Relaxed structures from a DFT study of P on Si's site next to Ti on Si's site in Si3N4 (P63/m)

They can include metastable forms and reference structures, such as a clean host or a free molecule. Learned potentials proposed many of the starting structures, and made any amorphous part.

A periodic cell (N96PSi70Ti, charge -2, net moment 1 μB), relaxed in DD-r2SCAN (24.8% exact exchange):
168
Lattice="0 -13.1054 0 11.3496 -6.5527 0 -3.7832 6.5527 11.5686" pbc="T T T"
N 8.583 -15.266 0.715
Si 5.381 -14.607 0.725
Si 9.981 -14.25 0.715
N 5.174 -12.899 0.717
N 1.367 -11.148 0.717
N 8.955 -11.131 0.724
Si -0.206 -10.435 0.71
Si 7.37 -10.439 0.746
N 0.002 -8.73 0.712
N 4.812 -8.719 0.738
N 7.601 -8.734 0.735
Si 1.585 -8.062 0.722
N 1.403 -6.347 0.717
N 8.953 -6.322 0.731
N 5.158 -4.598 0.723
Si 3.584 -3.898 0.721
N 1.102 -2.223 0.671
N 3.811 -2.19 0.725
Si 2.442 -1.152 0.704
Si 9.181 -8.037 0.778
Si 6.218 -7.706 0.757
N 10.323 -17.449 2.147
N 10.169 -8.369 2.129
N 0.009 -4.388 2.147
Si 0.301 -2.707 2.119
Si 7.779 -15.751 2.164
N 6.218 -15.035 2.167
N 2.402 -13.312 2.151
N 9.952 -13.31 2.16
Si 5.163 -11.948 2.167
Si 2.203 -11.592 2.164
Si 9.764 -11.59 2.176
N 6.572 -10.982 2.166
N 3.784 -10.916 2.162
Si 3.988 -9.2 2.182
N 2.397 -8.519 2.165
N 6.167 -6.761 2.189
Si 1.387 -5.415 2.164
Si 8.916 -5.352 2.158
Si 5.974 -5.062 2.179
N 2.791 -4.412 2.162
N 7.544 -4.344 2.163
N 1.206 -2.328 3.546
P -0.937 -0.727 3.491
N 8.575 -15.253 3.611
Si 5.388 -14.605 3.615
Si 9.97 -14.24 3.612
N 5.141 -12.907 3.604
N 8.938 -11.174 3.609
N 1.376 -11.12 3.604
Si -0.212 -10.435 3.602
Si 7.365 -10.401 3.632
N -0.013 -8.724 3.603
N 4.721 -8.671 3.626
Si 1.571 -8.071 3.61
Si 6.241 -7.76 3.645
N 1.41 -6.353 3.614
N 8.997 -6.294 3.591
N 5.15 -4.59 3.616
Si 3.577 -3.891 3.614
N 3.83 -2.191 3.614
Si 2.46 -1.16 3.59
N 7.493 -8.789 3.689
N -1.053 -1.786 4.748
Si -1.579 -5.021 5.044
N 7.545 -4.346 5.024
Si 0.334 -2.692 5.011
N 2.369 -0.224 5.047
N -1.018 2.21 5.049
Si 5.136 -11.974 5.059
Si 2.185 -11.605 5.051
N 6.569 -11.066 5.06
N 3.765 -10.93 5.063
Si 3.949 -9.209 5.051
N 2.359 -8.541 5.062
N 6.129 -6.756 5.076
N -1.403 -6.747 5.065
Si 1.388 -5.418 5.064
Si 8.928 -5.366 5.066
Si 5.977 -5.057 5.061
N 0.02 -4.382 5.06
N 2.786 -4.405 5.066
Si 7.772 -2.651 5.054
N 6.212 -1.927 5.067
Ti 9.147 -8.23 6.302
N 8.575 -15.266 6.502
N 5.127 -12.916 6.516
N 1.352 -11.161 6.505
N 8.961 -11.052 6.491
Si 7.291 -10.496 6.505
Si -0.222 -10.443 6.507
N -0.016 -8.731 6.521
N 4.68 -8.678 6.506
Si 1.568 -8.075 6.514
Si -1.383 -7.693 6.505
Si 6.122 -7.718 6.507
N 1.42 -6.359 6.512
N 8.975 -6.255 6.486
N 5.164 -4.577 6.512
Si 3.584 -3.898 6.513
N 1.073 -2.225 6.517
N 3.794 -2.194 6.506
Si 5.366 -1.512 6.514
Si 2.418 -1.162 6.508
N 7.342 -8.842 6.585
N -1.417 -6.735 7.94
Si -1.569 -5.003 7.943
Si 7.773 -2.663 7.947
Si -2.402 1.145 7.93
Si 5.131 -11.981 7.966
N 6.559 -11.038 7.977
N 3.768 -10.929 7.961
Si 3.961 -9.218 7.953
N 2.379 -8.533 7.97
N 6.127 -6.754 7.958
Si 1.392 -5.411 7.956
Si 5.989 -5.042 7.956
N 0.028 -4.385 7.953
N 2.793 -4.407 7.961
N 7.564 -4.36 7.966
Si 0.224 -2.668 7.971
N 6.204 -1.945 7.961
N 2.379 -0.215 7.959
Si 2.187 1.5 7.953
N -1.014 2.188 7.965
N -1.311 -2.008 8.063
Si 7.359 -10.451 9.39
N -0.01 -8.726 9.413
N 4.794 -8.726 9.39
N 7.569 -8.743 9.421
Si 1.573 -8.062 9.411
Si -1.381 -7.686 9.387
Si 6.199 -7.708 9.388
N 1.412 -6.347 9.407
N -2.408 -4.593 9.398
N 5.163 -4.581 9.406
Si 3.584 -3.895 9.41
N 1.063 -2.195 9.422
N 3.8 -2.191 9.403
Si -2.179 -1.517 9.398
Si 5.377 -1.516 9.421
Si 2.426 -1.158 9.414
N -2.387 0.208 9.396
N 5.152 0.191 9.417
N 1.366 1.955 9.405
Si -0.21 2.666 9.402
N -2.77 4.399 9.383
Si 5.155 -11.956 10.849
N 3.782 -10.918 10.844
N 6.555 -10.946 10.839
Si 3.996 -9.214 10.839
N 2.421 -8.51 10.847
N 6.16 -6.756 10.839
N -1.392 -6.749 10.836
Si 1.382 -5.393 10.849
Si -1.576 -5.031 10.84
Si 5.992 -5.037 10.846
N 0.007 -4.361 10.847
N 7.574 -4.365 10.838
Si 7.789 -2.659 10.831
Si -2.405 1.147 10.833
N -1.003 2.159 10.845
N 2.786 -4.391 10.857
Si 0.221 -2.649 10.856
N -1.356 -1.95 10.87
N 6.219 -1.939 10.866
N 2.394 -0.212 10.86
Si 2.203 1.501 10.85

A periodic cell (N96PSi70Ti, charge +1), relaxed in r2SCAN:
168
Lattice="0 -13.173 0 11.4081 -6.5865 0 -3.8027 6.5865 11.6245" pbc="T T T"
N 8.624 -15.353 0.73
Si 5.388 -14.694 0.726
Si 10.029 -14.332 0.735
N 5.215 -12.968 0.725
N 1.375 -11.201 0.724
N 8.971 -11.165 0.738
Si -0.211 -10.503 0.727
Si 7.374 -10.505 0.728
N 0.001 -8.788 0.726
N 4.873 -8.725 0.704
N 7.539 -8.732 0.708
Si 1.587 -8.102 0.72
Si 9.2 -8.079 0.721
P 6.213 -7.732 0.656
N 1.402 -6.38 0.721
N 9.008 -6.37 0.722
N 5.159 -4.568 0.69
Si 3.563 -3.889 0.712
N 1.017 -2.17 0.719
N 3.792 -2.182 0.726
Si 2.415 -1.142 0.722
N 6.204 -6.741 1.932
Si 6.011 -5.007 2.118
N 10.391 -17.597 2.183
Si 7.819 -15.83 2.185
N 6.224 -15.149 2.18
N 2.398 -13.375 2.179
N 10.009 -13.381 2.178
Si 5.181 -12.023 2.177
Si 2.211 -11.652 2.174
Si 9.822 -11.661 2.181
N 3.809 -10.971 2.151
N 6.582 -10.995 2.181
Si 4.008 -9.263 2.181
N 2.44 -8.546 2.164
N 10.037 -8.545 2.163
Si 1.379 -5.435 2.176
Si 8.98 -5.423 2.176
N -0.001 -4.391 2.174
N 2.783 -4.414 2.171
N 7.606 -4.376 2.175
Si 0.216 -2.678 2.169
N 8.627 -15.332 3.634
Si 5.391 -14.691 3.633
Si 10.039 -14.325 3.636
N 5.207 -12.967 3.63
N 8.99 -11.262 3.638
N 1.383 -11.197 3.627
Si 7.418 -10.557 3.64
Si -0.206 -10.501 3.631
N 7.696 -8.867 3.624
N 0.007 -8.786 3.625
N 4.775 -8.782 3.64
Si 1.598 -8.108 3.631
Si 9.235 -8.115 3.635
Ti 6.278 -7.659 3.634
N 1.416 -6.384 3.629
N 8.934 -6.395 3.627
N 5.182 -4.678 3.615
Si 3.595 -3.931 3.626
N 1.02 -2.179 3.622
N 3.808 -2.212 3.63
Si 2.426 -1.163 3.625
Si 5.183 -12.022 5.089
Si 2.211 -11.658 5.08
N 3.802 -10.984 5.093
N 6.591 -11.01 5.089
Si 3.998 -9.268 5.11
N 2.422 -8.558 5.092
N -1.387 -6.803 5.095
Si 1.387 -5.439 5.086
Si 8.972 -5.426 5.089
Si -1.578 -5.084 5.093
Si 6.02 -5.015 5.123
N 0.008 -4.395 5.084
N 2.792 -4.418 5.085
N 7.612 -4.363 5.081
Si 0.222 -2.681 5.08
Si 7.822 -2.651 5.087
N -1.351 -1.953 5.09
N 6.226 -1.97 5.084
N 2.393 -0.209 5.074
N -1.018 2.159 5.075
N 6.224 -6.714 5.245
N 8.623 -15.339 6.543
N 5.209 -12.969 6.541
N 1.372 -11.211 6.532
N 8.985 -11.206 6.536
Si -0.213 -10.508 6.533
Si 7.399 -10.503 6.541
N -0.001 -8.793 6.541
N 7.607 -8.783 6.547
Si 1.587 -8.11 6.545
Si 9.198 -8.101 6.538
Si -1.375 -7.747 6.546
N 1.409 -6.385 6.541
N 9.009 -6.378 6.538
Si 3.581 -3.9 6.544
N 1.025 -2.182 6.533
N 3.796 -2.187 6.538
Si 5.391 -1.519 6.539
Si 2.419 -1.152 6.525
N 4.821 -8.764 6.556
Si 6.226 -7.741 6.608
N 5.175 -4.568 6.563
Si 5.183 -12.016 7.99
N 3.799 -10.979 7.998
N 6.588 -10.999 7.994
Si 4.009 -9.262 8.006
N 2.423 -8.562 7.999
N -1.404 -6.793 7.995
N 6.184 -6.787 8.045
Si 1.378 -5.434 7.992
Si -1.594 -5.07 7.992
Si 6.009 -5.061 8.008
N -0.003 -4.393 7.992
N 2.776 -4.408 7.994
N 7.601 -4.388 7.994
Si 0.203 -2.68 7.975
Si 7.813 -2.672 7.992
N -1.374 -1.966 7.99
N 6.228 -1.967 7.992
N 2.394 -0.205 7.983
Si -2.428 1.156 7.991
Si 2.21 1.52 7.982
N -1.024 2.174 7.986
Si 7.395 -10.495 9.445
N -0.003 -8.785 9.447
Si 1.587 -8.107 9.448
Si -1.384 -7.741 9.446
N 1.408 -6.38 9.448
N -2.426 -4.609 9.444
Si 3.589 -3.917 9.443
N 1.018 -2.178 9.427
N 3.802 -2.199 9.447
Si -2.213 -1.514 9.442
Si 5.393 -1.517 9.439
Si 2.421 -1.179 9.402
N -2.399 0.208 9.444
N 5.199 0.205 9.445
N 1.362 1.947 9.438
Si -0.221 2.673 9.438
N -2.793 4.418 9.447
N 4.82 -8.771 9.461
N 7.604 -8.778 9.458
Si 6.217 -7.74 9.48
N 5.171 -4.611 9.458
Si 5.188 -12.013 10.89
N 3.793 -10.989 10.9
N 6.586 -10.998 10.897
Si 4.007 -9.264 10.906
N 2.422 -8.562 10.901
N -1.407 -6.783 10.894
N 6.185 -6.784 10.923
Si 1.377 -5.434 10.897
Si -1.594 -5.061 10.895
Si 6.004 -5.059 10.908
N 0.003 -4.38 10.905
N 2.773 -4.398 10.9
N 7.594 -4.386 10.901
Si 0.209 -2.673 10.867
Si 7.809 -2.672 10.896
N -1.362 -1.959 10.897
N 6.212 -1.972 10.901
N 2.374 -0.242 10.897
Si -2.434 1.157 10.894
Si 2.198 1.538 10.887
N -1.036 2.182 10.889

A periodic cell (N96PSi70Ti, net moment 1 μB), relaxed in r2SCAN:
168
Lattice="0 -13.173 0 11.4081 -6.5865 0 -3.8027 6.5865 11.6245" pbc="T T T"
P 6.207 -7.731 0.641
N 8.621 -15.355 0.733
Si 5.389 -14.69 0.729
Si 10.026 -14.337 0.74
N 5.211 -12.965 0.725
N 1.373 -11.202 0.721
N 8.974 -11.164 0.74
Si -0.214 -10.506 0.727
Si 7.374 -10.5 0.731
N -0.003 -8.791 0.723
N 4.871 -8.734 0.696
N 7.542 -8.734 0.688
Si 1.585 -8.107 0.719
Si 9.201 -8.08 0.721
N 1.404 -6.382 0.72
N 9.017 -6.369 0.72
N 5.163 -4.56 0.696
Si 3.572 -3.889 0.716
N 1.027 -2.176 0.712
N 3.793 -2.178 0.726
Si 2.417 -1.141 0.721
N 6.221 -6.728 1.867
N 3.808 -10.963 2.145
Si 6.016 -5.045 2.133
N 10.389 -17.6 2.183
Si 7.815 -15.834 2.189
N 6.227 -15.137 2.182
N 2.393 -13.37 2.175
N 10.016 -13.385 2.178
Si 5.181 -12.012 2.177
Si 9.822 -11.665 2.184
Si 2.217 -11.642 2.173
N 6.588 -11.001 2.179
Si 4.02 -9.242 2.206
N 2.429 -8.553 2.157
N 10.065 -8.529 2.151
Si 1.384 -5.436 2.177
Si 8.971 -5.426 2.178
N 0.002 -4.393 2.172
N 2.781 -4.408 2.171
N 7.605 -4.374 2.18
Si 0.225 -2.68 2.163
N 8.627 -15.327 3.634
Si 5.391 -14.683 3.632
Si 10.041 -14.327 3.637
N 5.202 -12.96 3.629
N 8.989 -11.288 3.638
N 1.383 -11.195 3.626
Si -0.207 -10.502 3.631
Si 7.426 -10.536 3.637
N 7.758 -8.887 3.61
N 0.008 -8.788 3.626
N 4.757 -8.758 3.64
Si 1.605 -8.112 3.631
Si 9.25 -8.126 3.63
Ti 6.353 -7.583 3.648
N 1.421 -6.385 3.63
N 8.93 -6.4 3.628
N 5.174 -4.664 3.618
Si 3.597 -3.924 3.628
N 1.028 -2.185 3.62
N 3.806 -2.202 3.629
Si 2.425 -1.157 3.622
Si 5.183 -12.011 5.087
Si 2.215 -11.649 5.08
N 3.802 -10.98 5.099
N 6.596 -11.01 5.087
Si 4.015 -9.252 5.085
N 2.415 -8.566 5.098
N -1.38 -6.807 5.099
Si 1.392 -5.439 5.086
Si 8.96 -5.427 5.087
Si -1.578 -5.089 5.09
Si 6.018 -5.031 5.123
N 0.009 -4.398 5.083
N 2.79 -4.411 5.088
N 7.61 -4.353 5.081
Si 0.228 -2.684 5.08
Si 7.819 -2.649 5.085
N 6.228 -1.957 5.083
N -1.33 -1.941 5.095
N 2.384 -0.204 5.071
N -1.021 2.158 5.075
N 6.221 -6.684 5.325
N 8.621 -15.337 6.543
N 5.208 -12.965 6.539
N 1.37 -11.21 6.533
N 8.984 -11.207 6.534
Si -0.216 -10.511 6.532
Si 7.398 -10.497 6.536
N -0.003 -8.796 6.547
Si 1.587 -8.114 6.544
Si 9.198 -8.099 6.534
Si -1.374 -7.749 6.548
N 1.411 -6.387 6.542
N 9.018 -6.375 6.54
Si 3.585 -3.892 6.545
N 1.031 -2.188 6.534
N 3.794 -2.178 6.533
Si 5.39 -1.515 6.537
Si 2.416 -1.148 6.519
N 4.82 -8.772 6.563
N 7.608 -8.781 6.559
Si 6.217 -7.737 6.623
N 5.178 -4.536 6.572
Si 5.182 -12.015 7.988
N 3.796 -10.982 8.004
N 6.588 -11 7.992
Si 4.009 -9.265 8.004
N 2.421 -8.564 8.002
N -1.405 -6.793 7.996
Si 1.379 -5.435 7.991
Si -1.596 -5.07 7.989
Si 6.004 -5.063 8.005
N -0.004 -4.396 7.988
N 2.776 -4.407 7.995
N 7.6 -4.39 7.995
Si 0.202 -2.683 7.973
Si 7.811 -2.673 7.989
N -1.375 -1.966 7.989
N 6.23 -1.961 7.99
N 2.386 -0.204 7.975
Si -2.428 1.156 7.99
Si 2.207 1.52 7.984
N -1.025 2.175 7.988
N 6.176 -6.788 8.07
Si 7.392 -10.494 9.443
N -0.004 -8.784 9.45
Si 1.588 -8.107 9.45
Si -1.385 -7.742 9.446
N 1.408 -6.38 9.447
N -2.429 -4.61 9.441
Si 3.59 -3.918 9.443
N 1.016 -2.185 9.423
N 3.801 -2.2 9.435
Si -2.214 -1.516 9.44
Si 5.392 -1.517 9.436
Si 2.417 -1.182 9.391
N -2.397 0.207 9.445
N 5.2 0.205 9.443
N 1.362 1.949 9.44
Si -0.22 2.673 9.44
N -2.793 4.416 9.444
N 4.817 -8.778 9.466
N 7.601 -8.778 9.463
Si 6.211 -7.742 9.491
N 5.172 -4.608 9.462
Si 5.185 -12.015 10.891
N 3.79 -10.994 10.903
N 6.584 -10.999 10.895
Si 4.003 -9.27 10.91
N 2.423 -8.558 10.903
N -1.411 -6.783 10.892
N 6.182 -6.785 10.932
Si 1.377 -5.433 10.898
Si -1.596 -5.06 10.893
Si 6.004 -5.059 10.911
N 0.001 -4.383 10.898
N 2.775 -4.402 10.9
N 7.596 -4.388 10.9
Si 0.209 -2.674 10.87
Si 7.81 -2.673 10.893
N -1.366 -1.962 10.894
N 6.215 -1.971 10.897
N 2.368 -0.248 10.869
Si -2.431 1.157 10.895
Si 2.194 1.529 10.896
N -1.034 2.183 10.891

A periodic cell (N96PSi70Ti, charge -2, net moment 1 μB), relaxed in r2SCAN:
168
Lattice="0 -13.173 0 11.4081 -6.5865 0 -3.8027 6.5865 11.6245" pbc="T T T"
N 8.627 -15.342 0.718
Si 5.407 -14.683 0.727
Si 10.031 -14.323 0.719
N 5.198 -12.967 0.718
N 1.373 -11.206 0.721
N 9 -11.188 0.726
Si -0.208 -10.489 0.713
Si 7.407 -10.494 0.748
N 0.001 -8.775 0.715
N 4.836 -8.764 0.743
N 7.639 -8.779 0.733
Si 1.593 -8.103 0.731
N 1.41 -6.38 0.722
N 8.998 -6.354 0.733
N 5.183 -4.62 0.725
Si 3.601 -3.917 0.724
N 1.107 -2.235 0.677
N 3.829 -2.201 0.729
Si 2.453 -1.158 0.709
Si 9.227 -8.079 0.778
Si 6.248 -7.745 0.759
N 10.216 -8.417 2.135
Si 0.299 -2.72 2.133
N 10.376 -17.539 2.157
Si 7.817 -15.83 2.174
N 6.249 -15.111 2.176
N 2.41 -13.382 2.163
N 10.002 -13.378 2.171
Si 5.189 -12.012 2.176
Si 2.214 -11.653 2.175
Si 9.813 -11.649 2.187
N 3.802 -10.973 2.172
N 6.606 -11.044 2.173
Si 4.007 -9.248 2.194
N 2.409 -8.563 2.179
N 6.195 -6.793 2.196
Si 1.393 -5.442 2.176
Si 8.959 -5.377 2.167
Si 6.004 -5.086 2.188
N 0.008 -4.411 2.159
N 2.805 -4.435 2.174
N 7.581 -4.364 2.172
P -0.949 -0.726 3.507
N 8.62 -15.333 3.628
Si 5.414 -14.681 3.632
Si 10.02 -14.314 3.63
N 5.168 -12.974 3.622
N 1.381 -11.178 3.622
N 8.983 -11.23 3.627
Si -0.214 -10.489 3.62
Si 7.401 -10.453 3.644
N -0.014 -8.77 3.623
N 4.742 -8.713 3.644
Si 1.579 -8.112 3.631
N 1.417 -6.386 3.633
N 9.03 -6.325 3.606
N 5.177 -4.612 3.633
Si 3.596 -3.911 3.632
N 1.201 -2.336 3.571
N 3.847 -2.202 3.632
Si 2.466 -1.169 3.61
N 7.528 -8.834 3.684
Si 6.272 -7.801 3.657
N -1.085 -1.794 4.77
Si 0.311 -2.701 5.048
Si 5.165 -12.034 5.083
Si 2.197 -11.665 5.076
N 6.603 -11.121 5.083
N 3.786 -10.985 5.087
Si 3.972 -9.256 5.076
N 2.374 -8.584 5.089
N -1.413 -6.782 5.09
N 6.161 -6.79 5.096
Si 1.393 -5.443 5.089
Si 8.975 -5.401 5.093
Si 6.009 -5.084 5.084
Si -1.589 -5.047 5.069
N 0.017 -4.404 5.086
N 2.801 -4.429 5.091
N 7.587 -4.373 5.054
Si 7.813 -2.668 5.079
N 6.245 -1.939 5.09
N 2.382 -0.223 5.072
N -1.022 2.216 5.075
Ti 9.23 -8.284 6.371
N 8.621 -15.346 6.533
N 5.158 -12.982 6.547
N 1.36 -11.219 6.537
N 9.007 -11.112 6.525
Si -0.223 -10.498 6.539
Si 7.334 -10.545 6.532
N 4.716 -8.726 6.537
Si 1.576 -8.116 6.546
Si 6.165 -7.757 6.532
Si -1.39 -7.734 6.536
N 1.426 -6.391 6.543
N 9.028 -6.301 6.521
N 5.19 -4.603 6.543
Si 3.603 -3.918 6.543
N 3.816 -2.205 6.537
Si 5.396 -1.519 6.545
Si 2.433 -1.166 6.54
N 7.403 -8.88 6.595
N -0.016 -8.778 6.553
N 1.078 -2.227 6.55
Si 5.16 -12.04 8.002
N 6.592 -11.085 8.012
N 3.789 -10.984 7.998
Si 3.985 -9.264 7.99
N 2.395 -8.575 8.007
N -1.424 -6.772 7.98
N 6.164 -6.791 7.993
Si 1.399 -5.439 7.993
Si 6.02 -5.07 7.993
Si -1.576 -5.032 7.982
N 0.027 -4.407 7.992
N 2.806 -4.429 7.999
N 7.604 -4.385 8.003
Si 0.228 -2.682 8.008
Si 7.815 -2.678 7.986
N 6.239 -1.956 7.998
N 2.394 -0.215 7.998
Si -2.415 1.147 7.969
Si 2.2 1.508 7.991
N -1.019 2.195 8.004
N -1.312 -2.013 8.121
Si 7.397 -10.505 9.435
N 4.818 -8.769 9.436
Si -1.388 -7.727 9.433
Si 6.229 -7.746 9.433
N -2.421 -4.616 9.443
N 5.189 -4.607 9.449
N 3.822 -2.202 9.446
N -2.4 0.209 9.445
N 1.373 1.965 9.449
Si -0.211 2.679 9.447
N -2.782 4.42 9.429
N -0.009 -8.772 9.457
N 7.607 -8.788 9.464
Si 1.582 -8.104 9.456
N 1.419 -6.381 9.451
Si 3.602 -3.914 9.454
N 1.072 -2.207 9.469
Si -2.194 -1.523 9.458
Si 5.407 -1.523 9.464
Si 2.44 -1.164 9.46
N 5.183 0.194 9.46
Si 5.182 -12.018 10.9
N 3.802 -10.974 10.895
N 6.589 -11.002 10.891
Si 4.017 -9.261 10.891
N 2.434 -8.553 10.899
N -1.401 -6.784 10.888
N 6.192 -6.79 10.891
Si 1.389 -5.422 10.901
Si -1.584 -5.058 10.893
Si 6.023 -5.062 10.898
N 0.007 -4.384 10.899
N 2.8 -4.415 10.907
N 7.613 -4.387 10.891
Si 0.223 -2.663 10.909
Si 7.829 -2.671 10.885
N -1.362 -1.961 10.93
N 6.252 -1.947 10.916
N 2.405 -0.211 10.912
Si -2.417 1.154 10.889
Si 2.215 1.51 10.902
N -1.009 2.169 10.898
